Crystal, Symmetry, Case, Theory, Remark, Result
A15 Mo3Pt, Pm-3n, under an applied pressure of 20 GPa, DFT-PBEsol, -, density of states N(E) averaged over approximately EF ± 0.2 eV 0.909 states/eV per atom
orthorhombic C4H6O2, Fdd2, under an applied pressure of 8 GPa, HSE06+BSE, -, lowest direct exciton binding energy 1.884 eV; refractive index at 589 nm including excitonic effects 1.751
orthorhombic silver gallium selenide, Ibam, -, rev-vdW-DF2, doubtful, harmonic mean of the directional hole effective masses 0.770 mₑ
PuSe2, P4/nmm, +1% biaxial strain in the (001) plane, DFT-PBEsol, -, volume per atom 22.2 Å³ per atom
Ta4RuAu, P4/mmm, -, DFT (LDA), doubtful: it includes the strain energy of another functional's geometry, enthalpy of formation -0.05 eV per atom
orthorhombic K2MnSe2 (potassium manganese selenide), Ibam, -, DFT (r2SCAN), not the ground state, magnetization M 1.00 Bohr magnetons per atom
C6H2B2Cl2Se4, P-1, "-3% biaxial strain in the (001) plane, other dimensions held", r2SCAN+D3(BJ), doubtful, harmonic mean of the directional hole effective masses 2.241 mₑ
KRuO3, P21/c, +1% biaxial strain in the (001) plane, DFT (r2SCAN), doubtful: two programs disagree under PBEsol, magnetization M 0.20 Bohr magnetons per atom
orthorhombic Pb2CdSnS4 (lead cadmium tin sulfide), Pmm2, -, hybrid DFT (HSE06), -, computed bandgap energy 0.15 eV
hexagonal zirconium monoxide, -, -, DFT-PBEsol, -, enthalpy of formation -2.83 eV per atom
monoclinic Ba2Bi2O5 (barium bismuth oxide), P2_1/c, -, SevenNet-0+D3(BJ) (machine-learned potential), -, volume per atom 18.8 Å³ per atom
NbWZr2S8, P3m1, at 1 GPa, DFT-PBEsol, -, density of states N(E) averaged over approximately EF ± 0.4 eV 0.360 states/eV per atom